Compound, Symmetry, Method, Result, measured
Na2CrO4·4H2O, P21/c, r²SCAN, energy above the hull (EAH) 0.0 meV/atom; E_coh 3.90 eV/atom; density ρ 1.96 g/cm^3, density 1.9 g/cm³ (monoclinic)
TlCrGe2Cl8, P-3, r2SCAN+U+rVV10, energy above the hull (EAH) 40 meV/atom; density ρ 3.81 g/cm^3; formation enthalpy with spin-orbit coupling -1.071 eV/atom, -